First-principles data

[r2SCAN] Nb6TaZr (space group Amm2): longest center-to-vertex distance in the Nb coordination polyhedron = 3.572 angstrom
[PET-OMat-S (machine-learned potential)] AuZnZr6 (space group Pm-3): bulk elastic modulus = 103 GPa
[PBEsol] B2FeMo (space group Pnma): atomic volume = 9.1 A^3/atom
[HSE06] LaLiSe2 (space group R-3m): calculated band gap = 2.47 eV
[HSE06] Co6CuTi5 (space group Immm), uniaxial [001] strain of -1.5%: atomic volume = 12.3 A^3/atom
[r2SCAN] CuMo (space group Pmma): atomic volume = 13.6 A^3/atom
[HSE06] BaCaMg4As4 (space group Cmmm): calculated direct gap E_g,dir = 1.285 eV
[rSCAN] Cu2HgPbSeTe3 (space group Cm) (remark: doubtful: it includes the strain energy of another functional's geometry): enthalpy of formation = -0.18 eV per atom
[optB88-vdW] FeS6Sc3 (space group R-3): density of states within about 0.4 eV of the Fermi energy = 0.453 states/eV per atom, spin polarisation in the vicinity of the Fermi level = -55.98 %, max. atomic spin moment m_s = 3.515 Bohr magnetons
[PBEsol] Co7Cu2Y3 (space group R-3m): density of states within about 0.4 eV of the Fermi energy = 1.109 states/eV per atom, spin polarisation in the vicinity of the Fermi level = -45.78 %, max. atomic spin moment m_s = 1.188 Bohr magnetons
[MS-PBEl] CrB-type GeY: density of states within about 0.2 eV of the Fermi energy = 0.479 states/eV per atom, average electron speed at the Fermi level = 4.805 10⁵ m/s
[HSE06] Al3CoNi3Pt (space group P4mm): density of states within about 0.2 eV of the Fermi energy = 0.320 states/eV per atom, modulus of rigidity (Hill average) = 69.43 GPa, VRH-averaged elastic modulus E = 186.3 GPa, C11 = 249.1 GPa, C12 = 149.3 GPa, C13 = 187.8 GPa
[TM] CdIn2Zr5 (space group I4/mmm) (remark: doubtful: it includes the strain energy of another functional's geometry): enthalpy of formation = -0.25 eV per atom
[PBEsol] Ga3NbZr4 (space group I4/mmm): enthalpy of formation = -0.46 eV per atom
[PET-OMAD-S (machine-learned potential)] Li2HgSnSSe3 (space group Cm): modulus of rigidity (Hill average) = 12.64 GPa, VRH-averaged elastic modulus E = 33.79 GPa, Poisson's ratio (Hill) = 0.336, longitudinal sound velocity v_l (polycrystalline) = 3.186 km/s, transverse elastic wave velocity in the polycrystal = 1.583 km/s, elastic Debye temperature θ_D = 181.4 K
[EAM (force field)] Al4Co2CuNi (space group Pmm2): atomic volume = 13.3 A^3/atom